monoclinic InGaZnO₄ (P2/m, monoclinic), silver on the gallium site, Ga and Zn ordered in rows, charge -1, spin 1/2, about Cs symmetry, nucleus: In with 6 O at 2.16 to 2.23 Å, 3.68 Å from the atom with the most spin
functional: HSE06 hybrid DFT
¹¹⁵In nuclear quadrupole coupling constant: 190 MHz
asymmetry parameter η: 0.32
local spin population from Voronoi analysis: 0.000 electrons
s contribution to the site's PAW-sphere spin magnetisation: -0.001 electrons

bixbyite In2O3 (Ia-3), interstitial F next to interstitial H, charge +1, spin 1/2, about C1 symmetry, nucleus: In with 6 O at 2.10 to 2.22 Å, 2.22 Å from the atom with the most spin
functional: HSE06 hybrid DFT
remark: the defect's images may have set the spin's place
¹¹⁵In nuclear quadrupole coupling constant: -135 MHz
asymmetry parameter η: 0.21
local spin population from Voronoi analysis: -0.002 electrons
s contribution to the site's PAW-sphere spin magnetisation: -0.009 electrons
N_p↑ − N_p↓ in the atom's PAW sphere: -0.003 electrons
d-orbital spin population in the atom's PAW sphere: 0.010 electrons